[r²SCAN+rVV10] chalcopyrite SnMgP₂: bulk modulus = 64 GPa
[r²SCAN] HfZr4C4 [C2/m]: formation energy = -0.96 eV per atom
[r²SCAN] HgNa₂GeSe₄ [No. 82], (112) surface: surface energy = 0.28 J/m²
[r²SCAN] AlInZnS₄ [No. 82]: formation energy = -1.01 eV per atom
[r²SCAN+U] HfNi₂O₄ [No. 227]: formation energy = -2.25 eV per atom
[HSE06+MBD] TeBr [No. 12], scheme: MBD, parts: chains: binding energy of chains in HSE06+MBD = 123 meV/Å
[r²SCAN] Co₂Sm₃Ge₄ [No. 12]: bulk modulus = 92 GPa
[r²SCAN] Ba₃SiS₅ [No. 62]: net magnetic moment = 0.00 μB per atom
[r²SCAN+U] TiV3O9 [C2/m]: density = 3.68 g/cm³, energy above competing phases = 40 meV/atom, states at Fermi level = 0.08 per eV per atom
[r²SCAN+U] VDyO₃ [No. 62]: shear modulus = 95 GPa, Young's modulus = 246 GPa
[r²SCAN+U] SrNi4O8 [R-3m], (01-15) surface: surface energy = 0.87 J/m²
[HSE06] PdAg₂P₂O₇ [No. 15]: calculated least direct gap = 3.34 eV
[G0W0 with the Bethe-Salpeter equation (from r²SCAN)] SrTe₂ [No. 140] (remark: estimated for the indirect exciton, with the direct one at 2.21 eV): calculated optical gap by G0W0 and the Bethe-Salpeter equation = 1.13 eV
[r²SCAN] Fe7Ni3 [C2/m], (20-1) surface: work function = 4.41 eV
[r²SCAN+DMFT at 600 K, paramagnetic] BaNi₂As₂O₈ [No. 148]: largest instantaneous local moment along one axis by DMFT = 1.91 μB, paramagnet's largest lasting local moment along one axis by DMFT = 1.88 μB, gap of the paramagnet by DMFT = 4.91 eV
[r²SCAN+rVV10] Sn₂Na₂Se₃ [No. 199] (remark: with spin-orbit coupling): energy above competing phases = 41 meV/atom
[r²SCAN] Nb5C2 [C2/c]: volume = 14.8 Å³ per atom
[r²SCAN] Fe6AlGe [P4/mmm]: bulk modulus = 159 GPa
[r²SCAN] TaFeMn₂O₆ [No. 7]: density = 6.86 g/cm³, cohesive energy = 5.88 eV/atom
[r²SCAN+rVV10] PbTlSe₂ [No. 12]: density = 8.04 g/cm³, cohesive energy = 3.16 eV/atom, states at Fermi level = 0.029 per eV per atom
[r²SCAN+rVV10] AlGaZnTe₄ [No. 82]: density = 5.28 g/cm³, energy above competing phases = 1 meV/atom, cohesive energy = 3.14 eV/atom
[r²SCAN] Pb₂Na₁₃ [No. 2]: calculated band gap = 0.00 eV
[AFQMC on the volume (with the RPA's size correction)] CaBa₂TeO₆ [No. 225]: bulk modulus by AFQMC = 118.4 GPa, volume by AFQMC = 14.72 Å³ per atom, correction by AFQMC to the volume = -1.0 %
[r²SCAN+rVV10] Ho₂CTe [No. 194]: formation energy = -1.14 eV per atom